Computed values

1. GeSi<sub>7</sub> in No. 115: GFN1-xTB (tight binding) average volume per atom 22 Å^3/atom
2. Zn<sub>2</sub>GaNi in No. 123: PET-OMat-S (machine-learned potential) average volume per atom 14 Å^3/atom
3. Al<sub>5</sub>GaSb<sub>6</sub> in No. 6: DFT-PBEsol D<sub>calc</sub> 4.429 g/cm^3, average nearest-neighbor distance ⟨d<sub>NN</sub>⟩ 2.663 angstrom, length of lattice vector a 7.539 angstrom, lattice parameter b 4.361 angstrom, cell length c 10.66 angstrom, angle between the a and c axes of the conventional cell 90.06 degrees
4. AlGaP<sub>2</sub> in No. 160, +3% uniaxial strain along [1-100], other dimensions held: PET-OMAD-S (machine-learned potential) elastic strain energy 8.123 meV/atom, uniaxial stress (+ tensile, − compressive) 4.215 GPa
5. Ag<sub>4</sub>Li<sub>2</sub>S<sub>3</sub> in No. 164: DFT (LDA) (remark: doubtful) N(E) within ~0.2 eV of E<sub>F</sub> 0.108 states/eV per atom
6. Sn8STe7 in Pmmm: DFT-PBEsol first-shell Sn bond distance (max.) 3.285 angstrom
7. TaTi2PdSi4 in Pmmm: DFT-PBEsol length of lattice vector a 3.663 angstrom, lattice parameter b 4.363 angstrom, cell length c 7.221 angstrom, D<sub>calc</sub> 7.130 g/cm^3, average nearest-neighbor distance ⟨d<sub>NN</sub>⟩ 2.555 angstrom, shortest Si–neighbor distance in the first coordination shell 2.538 angstrom
8. ScInO<sub>3</sub> in No. 194: PET-OMat-S (machine-learned potential) (remark: without LO-TO splitting) ω<sub>max</sub>(Γ) 620 cm-1
9. CdMgSe<sub>2</sub> in No. 160, on the lattice of MgZnSe2: PET-OMAD-S (machine-learned potential) (remark: without LO-TO splitting) ω<sub>max</sub>(Γ) 326 cm-1
10. spinel Sc<sub>2</sub>CdS<sub>4</sub>: DFT-HSE06 calculated direct band gap 1.949 eV [lab value: band gap = 2.3 eV (spinel)]
11. CuAu-ordered AlGaAs<sub>2</sub> in No. 115, +1% biaxial strain in the (001) plane: DFT-PBEsol (remark: without LO-TO splitting) ω<sub>max</sub>(Γ) 361 cm-1
12. AlNi in No. 166: DFT-PBEsol Debye temperature from elastic wave velocities 489.9 K